First-principles data

r2SCAN+rVV10 gives the 119Sn Mössbauer spectrum of Pb2MnSnBr8 [P2/m] an isomer shift against CaSnO3 or SnO2 (Sn) of 4.21 mm/s, a quadrupole splitting (Sn) of -0.26 mm/s, a field gradient Vzz (Sn) of 2.97 ×10²¹ V/m² and a field gradient's asymmetry (Sn) of 0.64.